First-principles data

Co3Ni5Si3Ge in #6, +3.38% shear strain between [001] and [100]; PBE; density of states within about 0.4 eV of the Fermi level: 0.630 states/eV per atom
Fe6Co6PtNi in P4mm, -0.5% biaxial strain in the (100) plane; PBE; density of states within about 0.4 eV of the Fermi level: 0.849 states/eV per atom; spin polarisation near the Fermi level: -59.49 %; largest spin moment on one atom: 2.804 μB; energy relative to the unstrained cell: 0.326 meV/atom; mean in-plane stress, positive in tension: -0.958 GPa
Nb4Cr4CN3 in #38, +4.5% shear strain between [100] and [010]; rSCAN; density of states within about 0.4 eV of the Fermi level: 0.397 states/eV per atom; energy relative to the unstrained cell: 20.03 meV/atom; shear stress: 12.47 GPa
TaWMo2N4 in P3m1, +1% uniaxial strain along [0001]; r2SCAN; density of states within about 0.4 eV of the Fermi level: 0.400 states/eV per atom